First-principles data

[r2SCAN+D3(BJ)-ATM] HfPtSe2Te2, v_Pt (q = 0) in a sheet, 36-atom cell, chemical potentials of the pure elements (remark: doubtful: it includes the strain energy of another functional's geometry): defect formation energy = 2.06 eV
[DFT-HSE06] Sn3GeS4, sheet (remark: doubtful): EA = 3.02 eV
[DFT-PBEsol] GeSe2, Al_Ge in a sheet, doped with 25% aluminum: E_vac − EF = 5.25 eV
[DFT-PBEsol] Pb3SSeTe (#107), (100) slab, film thickness 8.7 Å: E_surf = 0.24 J m⁻²
[DFT-PBEsol] rock salt NaCl, v_Cl (q = 0), simulation box of 54 atoms: mean radial shift ⟨Δr⟩ of the defect's first neighbours (negative if inward) = -0.002 angstrom, maximum displacement of a host atom from its unrelaxed position = 0.002 angstrom
[DFT (LDA)] TaMnGe4 (#12), (100) slab, film thickness 12.2 Å: electronic density of states near the Fermi level (within about 0.2 eV) = 0.634 states/eV per atom, spin polarization P close to the Fermi level = 12.92 %, largest local spin magnetic moment μ_spin = 1.255 μ_B
[MACE-MPA-0 (machine-learned potential)] ordered As2Se0.5S2.5, two-dimensional crystal: mixing energy relative to isostructural As2Se3 and As2S3 sheets = -0.680 meV/atom
[DFT (LDA)] TaSnS4 (#10): electronic density of states near the Fermi level (within about 0.2 eV) = 0.401 states/eV per atom
[vdW-DF-cx] Pd3Ni (#15), (001) slab, film thickness 8.8 Å (remark: doubtful: it includes the strain energy of another functional's geometry): E_surf = 1.96 J m⁻²
[DFT-PBEsol] OsSe2 (Pa-3), neutral Se vacancy, 24-atom cell, Os-rich: defect formation energy = 4.21 eV
[WC] Zn2SiO4 (#122), v_Zn (q = 0), simulation box of 28 atoms: largest local spin magnetic moment μ_spin = 0.262 μ_B
[DFT-PBEsol] Cd2HgS2Te (#156): compression modulus = 53 GPa
[SevenNet-l3i5 (machine-learned potential)] PdSb2 (#205), (001) slab, film thickness 12.9 Å: E_surf = 0.41 J m⁻²
[DFT-r2SCAN] ordered Ga0.6Al0.2In0.2As0.2Sb0.8 (#8): mass density = 5.276 g cm⁻³, mean NN distance = 2.603 angstrom, cell length a = 14.35 angstrom, cell length b = 4.331 angstrom, length of lattice vector c = 10.63 angstrom, β (conventional cell) = 119.5 deg
[DFT-r2SCAN] Ca4Bi2O (I4/mmm), (100) surface, 9.4 Å film: EA = 2.65 eV
[PBEsol+D3] In4Te2SeS (Cm), sheet, 1 layer (remark: doubtful): EA = 4.03 eV